Calculated properties

Calculations on LaLuP2 (No. 123) (P2/m-ordered, unlike-pair fraction 67%) with WC (remark: doubtful: it includes the strain energy of another functional's geometry) yield an energy relative to the R-3m order of 76.97 meV/atom.
Calculations on Sc2AsSb (Imma) with HSE (remark: doubtful: it includes the strain energy of another functional's geometry) yield an energy relative to the R-3m order of 24.68 meV/atom.
Calculations on SnGeSe2 (Imma) with HSE (remark: doubtful: it includes the strain energy of another functional's geometry) yield an energy relative to the R-3m order of 4.163 meV/atom.
With HSE06+D3, we obtain for ZrTi3S8 (No. 12) an energy relative to the R-3m order of -0.117 meV/atom.
Calculations on Ba4AgAu2Bi (No. 160) (R3m-ordered, unlike-pair fraction 75%) with r2SCAN+SOC (remark: doubtful: it includes the strain energy of another functional's geometry) yield an energy relative to the R-3m order of -0.554 meV/atom.
With DFT-LDA, we obtain for CaHfN2 (No. 166) (ordered, space group P2/m) (remark: doubtful: it includes the strain energy of another functional's geometry) an energy relative to the R-3m order of 0.026 meV/atom.